DFT results

Zr(NMe2)4 adsorbed on bare RuAl(110), coverage 1.00 per nm², intact by r2SCAN+rVV10 → shortest Zr(adsorbate)-Al(surface) bond length 3.12 Å, shortest N(adsorbate)-Ru(surface) bond length 2.21 Å, shortest H(adsorbate)-Ru(surface) bond length 2.02 Å, largest change in Zr-N bond length on adsorption 0.130 Å, largest change in C-H bond length on adsorption 0.038 Å, largest change in C-N bond length on adsorption 0.024 Å